Simulation summary

Formula, Symmetry, Method, Average DOS within approximately ±0.2 eV of the Fermi level [states/eV per atom]
Ta4AlGa, Cmmm, DFT (r2SCAN), 0.841